Simulation summary

- ordered Mg2Si0.75Ge0.25 (Pm-3m, #221): WC (remark: doubtful: the gap is so narrow that the bands may be inverted) m_h* (harmonic average over directions) 0.210 m_e
- Al4AsP2Sb (Amm2, #38): DFT (PBE) m_h* (harmonic average over directions) 0.260 m_e, arithmetic mean of the Voigt and Reuss shear moduli 39.29 GPa, VRH-averaged elastic modulus E 98.80 GPa, highest Gamma-point phonon wavenumber of the calculated cell 400.9 1/cm, enthalpy of mixing ΔH_mix from the Amm2 end members Al4As3Sb and Al4P3Sb 0.731 meV/atom, ν_H 0.257
- SnBiSbTe4 (R3m): MS2 (remark: doubtful: the gap is so narrow that the bands may be inverted) m_h* (harmonic average over directions) 0.068 m_e
- Sc3Ga2B4Al3N12 (P3, #143): DFT (PBEsol) m_h* (harmonic average over directions) 1.177 m_e, highest Gamma-point phonon wavenumber of the calculated cell 1023 1/cm